Simulation summary

r2SCAN+rVV10 predicts that Si(OEt)4 adsorbed on bare bixbyite In2O3(111) (associative (non-dissociative) adsorption at 0.56 nm⁻²) has a shortest bond from adsorbate O to surface In of 2.22 Å, a shortest bond from adsorbate Si to surface O of 1.77 Å, a largest change in d(Si–O) from the free to the adsorbed molecule of 0.133 Å and a largest change in d(C–O) from the free to the adsorbed molecule of 0.015 Å.